First-principles data

- Mg4NiO5 (C2/m), (100) slab, 4.3 Å film: r2SCAN average distance from each atom to its closest neighbor 1.903 Å, z_max − z_min of the slab's atomic positions 3.023 Å, separation of the closest pair of atoms 1.888 Å